At the rev-vdW-DF2 level, the band of the O-H stretch of weakly hydrogen-bonded OH bonded to Si (one mode per cell) at the reacting site before the step O-MoCl4* + H2O → O-MoCl3(OH)* + HCl (earlier: MoCl5 binds at O-H and loses Cl as HCl) on α-cristobalite SiO2(101) with 4.9 single silanols per nm² (1.6 nm² cell) (remark: such values missed their lab check in r2SCAN+rVV10) shows a harmonic normal-mode frequency of 3540 cm-1.
According to rev-vdW-DF2, solid Hf(C7H14NO)4 (C7H14NO has SMILES CC(C)N=C([O-])C(C)C) (molecular crystal, space group P-1, 4 formula units per primitive cell, hypothetical packing copied from the Zr analogue) has a ρ$_{calc}$ of 1.427 g/cm^3.
According to r2SCAN+rVV10, the reaction La-O + NH3 → La-NH2 + H-O of one molecule with one La-O bond in amorphous-phase La$_{2}$Hf$_{2}$O$_{7}$ (lowest found in a search over such bonds) (remark: barely checked against measurements; a learned potential made the glass; probably about 0.2 eV too low, to judge by coupled cluster on molecules; the search is unsure in glasses with a metal; the energy may include a settling of the glass) has an E$_{TS}$ (vs. free gas + empty glass) of 0.03 eV.
At the HSE06-D3(BJ)//r2SCAN+rVV10 level, the reaction N-H* + Ni(acac)2 → N-Ni(acac)* + Hacac (first ligand exchange) on β-Si$_{3}$N$_{4}$(0001) substrate with reactive-site densities of 6.0 NH$_{2}$/nm² and 6.0 NH/nm² (1.50 nm² cell) (remark: r2SCAN+rVV10 missed its lab check on barriers; a spin crossing wasn't calculated; the path ends above the lowest product, and the step's own rise may be far lower) shows a max(E$_{j}$ − E$_{i}$) over all states i and later states j of the reaction path, including the desorbed state of 2.25 eV.
At the LAK on r2SCAN geometries level, a Ga atom (bonded to 4 O; 3.45 Å from the defect) at interstitial H (charge -1; as H on metal; nearest metals In at 1.8 Å, In at 1.8 Å, Ga at 3.0 Å, Ga at 3.1 Å and In at 3.3 Å) in indium gallium oxide (amorphous, 2 In per 1 Ga) (remark: such values missed their lab check; a learned potential made the glass; usually not the lowest form at this charge) shows a C_Q(⁷¹Ga) of -14.6 MHz.
At the ωB97X-D3(BJ) level, the bimolecular gas-phase exchange SiCl$_{3}$CH$_{3}$ + Al(CH$_{3}$)$_{3}$ → SiCl$_{2}$(CH$_{3}$)$_{2}$ + Al(CH$_{3}$)$_{2}$Cl shows a singlet TS entropy relative to isolated reactants (T = 298 K, p = 1 bar) of -190.8 J/(mol K) and a change in zero-point energy on going from the free reactants to the singlet transition state of 9.8 kJ/mol.
According to r2SCAN with HSE06 band edges, Bi on Ti's site in tetragonal BaTiO3 [P4mm] (in the growth that favours it most, with chemical potentials relative to the elements of -1.72 eV for Bi and -8.8 eV for Ti) (remark: the perfect host is probably unstable at 0 K; not checked against measurements) has an E$_{f}$(q = +1, E$_{F}$ = E$_{VBM}$) of -1.00 eV, an E$_{f}$(q = 0, E$_{F}$ = E$_{VBM}$) of 1.04 eV, an E$_{f}$(q = -1, E$_{F}$ = E$_{VBM}$) of 2.73 eV and a formation energy (E$_{F}$ = E$_{g}$/2) of 0.66 eV.
According to HISS, a vacancy–H defect pair ($\mathrm{V_{O}}$–$\mathrm{H_{i}}$) in monoclinic HfO$_{2}$ [P2$_{1}$/c] (on the O site with 3 Hf neighbours at a mean 2.08 Å, net spin 1 μB at charge +2 and 0 μB at charge +1, in a metastable form at charge +1) (remark: one charge is never the lowest (negative U); the pair isn't bound at some charges; such values missed their lab check) has an energy released on relaxing charge state +2 from the equilibrium geometry of charge state +1 to its own of 1.14 eV, a dimensionless Huang–Rhys coupling constant S for the defect relaxing in charge state +2 from its charge +1 geometry of 37, an effective harmonic phonon energy of the q = +2 potential energy curve in the +2/+1 configuration coordinate diagram of 25 meV, an energy released on relaxing charge state +1 from the equilibrium geometry of charge state +2 to its own of 1.07 eV, a dimensionless Huang–Rhys coupling constant S for the defect relaxing in charge state +1 from its charge +2 geometry of 36 and an effective harmonic phonon energy of the q = +1 potential energy curve in the +2/+1 configuration coordinate diagram of 24 meV.